At the r2SCAN level, monoclinic Co<sub>3</sub>Pt<sub>4</sub>Ni<sub>2</sub> (100) [C2/m] (7.8 Å film) shows an E<sub>vac</sub> − E<sub>F</sub> of 4.51 eV. According to HSE06, the (110) surface of YScCu [I4mm] (11.7 Å film) has an E<sub>vac</sub> − E<sub>F</sub> of 2.99 eV. According to HSE06, cubic Sc<sub>2</sub>RuNi (110) [Fm-3m] (6.7 Å film) has an E<sub>vac</sub> − E<sub>F</sub> of 4.02 eV. At the r2SCAN level, tetragonal AgAl (100) [P4/nmm] (7.1 Å film) shows an E<sub>vac</sub> − E<sub>F</sub> of 4.03 eV. According to vdW-DF3-opt1, the (110) surface of WRu2Zn [P4/mmm] (4.3 Å film) has an E<sub>vac</sub> − E<sub>F</sub> of 5.02 eV. At the HSE06 level, the (11-20) surface of MnPdS2 [R-3m] (9.3 Å film) shows an E<sub>vac</sub> − E<sub>F</sub> of 5.24 eV. At the LDA level, trigonal Ba<sub>2</sub>Ca<sub>7</sub> (10-10) [P-31m] (11.9 Å film) shows an E<sub>vac</sub> − E<sub>F</sub> of 2.66 eV. According to r2SCAN+SOC, the (001) surface of NbAu2 [I4/mmm] (12.1 Å film) has an E<sub>vac</sub> − E<sub>F</sub> of 4.43 eV. According to r2SCAN+SOC, rhombohedral Y<sub>2</sub>Pt<sub>6</sub>P (0001) [R-3m] (11.3 Å film) has an E<sub>vac</sub> − E<sub>F</sub> of 4.75 eV. According to r2SCAN, the (10-10) surface of Ca2Au6Sb [P-3m1] (16.5 Å film) has an E<sub>vac</sub> − E<sub>F</sub> of 3.83 eV. According to HSE03, orthorhombic Rh<sub>2</sub>Ni (001) [Pmmn] (15.5 Å film) (remark: doubtful) has an E<sub>vac</sub> − E<sub>F</sub> of 4.34 eV. At the PBEsol level, tetragonal Zr<sub>2</sub>NbPd (110) [P4/mmm] (7.1 Å film) shows an E<sub>vac</sub> − E<sub>F</sub> of 4.15 eV.